{"compound": "HfSiO4", "space_group": "I41/amd", "system": "La on Hf's site next to a vacancy of O, charge 0, spin 1/2, about Cs symmetry, nucleus: La with 7 O at 2.30 to 2.46 Å, part of the defect, 3.57 Å from the atom with the most spin", "method": "PBEsol on HSE06 geometries", "remark": "this charge is never the stable one; the isotropic part lacks core polarization", "isotropic hyperfine constant a_iso of ¹³⁹La [MHz]": 113, "anisotropic HF constant b of ¹³⁹La (defined by A∥ = a + 2b) [MHz]": 29.1}
{"compound": "first transition state in the aqueous cleavage of the Si-Si bond of SiH3-SiH3 (a cluster model of silicon) by F⁻", "system": "2 further explicit waters, etchant at 1 mol/L, associative path; at this point: Si-F forms", "method": "ωB97M-V/SMD//B3LYP-D4", "Si–Si(leaving group) Wiberg bond index": 0.98, "IAO charge on the central Si atom [e]": 0.52, "partial charge on the leaving silicon from intrinsic atomic orbital analysis [e]": 0.34, "WBI(Si–F, forming)": 0.22}
{"compound": "bilayer of BiTeCl (Te-Bi-Cl from the bottom) on BiTeCl (Cl-Bi-Te from the bottom) in AcB BcA stacking", "system": "sites labeled bottom to top, uppercase for anions and lowercase for cations", "method": "HSE06-D3(BJ) on r²SCAN+rVV10 geometries", "remark": "not checked against measurements; sensitive to the layer spacing, which this method didn't relax", "energy relative to AcB CaB stacking [meV per unit cell]": 177.38}
{"compound": "BiSbTe₃", "space_group": "P2/m", "system": "Ni substitutional on Bi (Ni_Bi), alloy with ordered site occupancies, growth conditions best suited to forming the defect, μ_Ni − μ_Ni(elemental) = -0.52 eV, μ_Bi − μ_Bi(elemental) = -0.51 eV", "method": "r²SCAN+rVV10 with HSE06 band edges", "remark": "an unsure finite-size correction; not checked against measurements", "charge-state -1 formation energy (EF at the VB maximum) [eV]": 1.17, "charge-state -2 formation energy (EF at the VB maximum) [eV]": 1.90, "charge-state -3 formation energy (EF at the VB maximum) [eV]": 2.37, "formation energy for EF in the middle of the band gap [eV]": 0.86}